Calculated properties

crystal & system & functional & remark & thermodynamic threshold (T = 0 K) [eV] \\
\hline
gas-phase dissociative electron attachment e⁻ + MeCH=NH → CH3CHN⁻ + H & parent molecule: ethanimine & PBE0-D3(BJ)//ωB97X-D3(BJ) & not checked against measurements & 3.17 \\
the gas-phase dissociative electron attachment e⁻ + GeMe3(NC4H8) → GeMe2(NC4H8)⁻ + CH3 & ligand: pyrrolidino & ωB97M-V//ωB97X-D3(BJ) & not checked against measurements & 1.94 \\
gas-phase ion-pair formation e⁻ + BMe2(NH3) → BMe(NH3)⁺ + CH3⁻ + e⁻ & - & PBE0-D3(BJ)//ωB97X-D3(BJ) & not checked against measurements & 9.56 \\
the gas-phase ion-pair formation e⁻ + HfMe(OMe) → HfMe⁺ + OCH3⁻ + e⁻ & - & CCSD(T)//ωB97X-D3(BJ) & not checked against measurements & 10.22 \\
reaction TaBr$_2$(g) + e⁻ → TaBr⁺(g) + Br(g) + 2e⁻ & - & PBE0-D3(BJ)//ωB97X-D3(BJ) & not checked against measurements; a ground state's spin is unsure & 11.81 \\
reaction CBr$_2$(g) + e⁻ → CBr⁺(g) + Br(g) + 2e⁻ & - & CCSD(T)//ωB97X-D3(BJ) & - & 11.27 \\
gas-phase ion-pair formation e⁻ + Hf(NHMe)(OMe)3 → Hf(NHMe)(OMe)2⁺ + OCH3⁻ + e⁻ & - & B2GP-PLYP-D3(BJ)//ωB97X-D3(BJ) & not checked against measurements & 9.38 \\
electron-induced loss of a singly charged chlorine cation from gas-phase InCl$_3$(AsH$_3$) leaving neutral InCl$_2$(AsH$_3$) and 2 free electrons & - & ωB97M-V//ωB97X-D3(BJ) & not checked against measurements & 16.90 \\
electron-induced loss of a singly charged hydrogen cation from gas-phase SiH$_2$(AsH$_3$) leaving neutral SiH(AsH$_3$) and 2 free electrons & - & PBE0-D3(BJ)//ωB97X-D3(BJ) & not checked against measurements & 16.70 \\
the gas-phase dissociative ionization e⁻ + ZrMeF → ZrF⁺ + CH3 + 2 e⁻ & - & B2GP-PLYP-D3(BJ)//ωB97X-D3(BJ) & not checked against measurements; a ground state's spin is unsure & 9.62 \\
reaction SiCl$_2$(OH)(g) + e⁻ → SiCl$_2$(g) + OH⁺(g) + 2e⁻ & - & ωB97M-V//ωB97X-D3(BJ) & not checked against measurements & 16.37 \\
F-loss channel forming HfH⁻ in DEA to gaseous HfHF & - & PBE0-D3(BJ)//ωB97X-D3(BJ) & not checked against measurements & 6.29 \\